r²SCAN+rVV10 run on bare Ru(0001), reaction HfCp(NMe2)3 → Hf(C5H5)(NMe2)2* + NMe2* (HfCp(NMe2)3 = (cyclopentadienyl)tris(dimethylamido)hafnium) at a full inhibitor layer of methanethiol (bound by MeSH → CH3S* + ½ H2; 6.3 per nm²), less one molecule per cell,, 1.57 nm² cell (remark: the inhibitors move aside, over an unknown barrier) finished: Hf–N distance between the reacting atoms in the transition state = 3.09 Å, N–Ru distance between the reacting atoms in the transition state = 2.08 Å
r²SCAN+rVV10 run on bare (111) face of copper, reaction HfCp(NMe2)3 → Hf(C5H5)(NMe2)2* + NMe2* (HfCp(NMe2)3 = (cyclopentadienyl)tris(dimethylamido)hafnium) at a full inhibitor layer of 2,2,6,6-tetramethyl-3,5-heptanedione (enol) (bound by Hthd → C11H19O2* + ½ H2; 1.3 per nm²), cell footprint 1.48 nm² (remark: an unconfirmed saddle; the inhibitors move aside, over an unknown barrier) finished: Hf–N distance between the reacting atoms in the transition state = 2.93 Å, Hf–Cu distance between the reacting atoms in the transition state = 3.19 Å, N–Cu distance between the reacting atoms in the transition state = 1.99 Å